Formula & System & Theory & Remark & Result \\
\hline
amorphous ZnSnO3 & reaction Zn-O + NH3 → Zn-NH2 + H-O of one molecule with one Zn-O bond, at one 1.96 Å bond picked for a low product, with the attacked Zn bonded to 4 O, and the leaving O to 3 Zn and 1 Sn at angles of 98°, 109° and 148° to the bond & PBE0-D3(BJ) on r2SCAN+rVV10 geometries & a learned potential made the glass & calculated gap of the cell at Γ (before the molecule comes) 3.13 eV; calculated gap of the cell at Γ (with the molecule beside it, before it reacts) 3.12 eV \\
non-crystalline Al$_{3}$O$_{3}$N & reaction Al-O + H2 → Al-H + H-O of one molecule with one Al-O bond, at one 1.76 Å bond picked as typical, with the attacked Al bonded to 2 O and 2 N, and the leaving O to 3 Al at angles of 93° and 137° to the bond & PBE0-D3(BJ) on r2SCAN+rVV10 geometries & a learned potential made the glass; the attacked bond doesn't fully break & calculated gap of the cell at Γ (at the transition state) 5.56 eV; calculated gap of the cell at Γ (in the product) 5.27 eV \\
non-crystalline GeO$_{2}$ & reaction Ge-O + CH3OH → Ge-OCH3 + H-O of one molecule with one Ge-O bond, at one 1.76 Å bond picked as typical, with the attacked Ge bonded to 4 O, and the leaving O to 2 Ge at an angle of 116° to the bond & r2SCAN+rVV10 & a learned potential made the glass & calculated gap of the cell at Γ (before the molecule comes) 3.92 eV; calculated gap of the cell at Γ (with the molecule beside it, before it reacts) 3.63 eV; calculated gap of the cell at Γ (in the product) 3.18 eV \\
non-crystalline Hf$_{2}$Si$_{2}$O$_{5}$N$_{2}$ & reaction Hf-N + H2 → Hf-H + H-N of one molecule with one Hf-N bond, at one 2.46 Å bond picked as typical, with the attacked Hf bonded to 5 O and 3 N, and the leaving N to 1 Si and 3 Hf at angles of 94°, 94° and 127° to the bond & PBE0-D3(BJ) on r2SCAN+rVV10 geometries & a learned potential made the glass; a higher saddle may lie on the way & calculated gap of the cell at Γ (at the transition state) 5.00 eV \\
amorphous As2Se3 & reaction Se-Se + HF → Se-F + H-Se of one molecule with one Se-Se bond, at one 2.35 Å bond picked for a low transition state, for a low product and as typical, with the attacked Se bonded to 1 Se and 1 As, and the leaving Se to 1 Se and 1 As at an angle of 101° to the bond & PBE0-D3(BJ) on r2SCAN+rVV10 geometries & a learned potential made the glass & calculated gap of the cell at Γ (before the molecule comes) 2.53 eV; calculated gap of the cell at Γ (with the molecule beside it, before it reacts) 2.49 eV \\
non-crystalline Zn$_{2}$SiO$_{4}$ & reaction Si-O + HCl → Si-Cl + H-O of one molecule with one Si-O bond, at one 1.63 Å bond picked as typical, with the attacked Si bonded to 4 O, and the leaving O to 1 Si and 2 Zn at angles of 122° and 129° to the bond & PBE0-D3(BJ) on r2SCAN+rVV10 geometries & a learned potential made the glass & calculated gap of the cell at Γ (before the molecule comes) 4.85 eV \\
non-crystalline GeSe$_{2}$ & reaction Ge-Se + NH3 → Ge-NH2 + H-Se of one molecule with one Ge-Se bond, at one 2.38 Å bond picked as typical, with the attacked Ge bonded to 4 Se, and the leaving Se to 2 Ge at an angle of 80° to the bond & PBE0-D3(BJ) on r2SCAN+rVV10 geometries & a learned potential made the glass; a higher saddle may lie on the way & calculated gap of the cell at Γ (at the transition state) 2.40 eV \\
non-crystalline La$_{2}$Hf$_{2}$O$_{7}$ & reaction Hf-O + HF → Hf-F + H-O of one molecule with one Hf-O bond, at one 2.3 Å bond picked as typical, with the attacked Hf bonded to 7 O, and the leaving O to 3 Hf and 2 La at angles of 80°, 93°, 99° and 159° to the bond & r2SCAN+rVV10 & a learned potential made the glass; the molecule falls apart with no barrier; the attacked bond doesn't fully break & calculated gap of the cell at Γ (in the product) 4.23 eV \\
Si$_{52}$N$_{56}$H$_{16}$ model of Si-rich a-SiN:H with 13% hydrogen content & reaction Si-H + NH3 → Si-NH2 + H2 of one molecule with one Si-H bond, at one 1.49 Å bond picked for a low product, with the attacked Si bonded to 1 H, 2 N and 1 Si, and the leaving H to 1 Si & r2SCAN+rVV10 & the glass is a bond-switching model & calculated gap of the cell at Γ (before the molecule comes) 2.65 eV; calculated gap of the cell at Γ (with the molecule beside it, before it reacts) 2.71 eV; calculated gap of the cell at Γ (at the transition state) 2.69 eV; calculated gap of the cell at Γ (in the product) 2.66 eV \\
non-crystalline WO$_{3}$ & reaction W-O + H2 → W-H + H-O of one molecule with one W-O bond, at one 1.69 Å bond picked as typical, with the attacked W bonded to 5 O, and the leaving O to 1 W & r2SCAN+rVV10 & a learned potential made the glass; its cells are open ones, with large voids & calculated gap of the cell at Γ (before the molecule comes) 2.77 eV; calculated gap of the cell at Γ (with the molecule beside it, before it reacts) 2.79 eV \\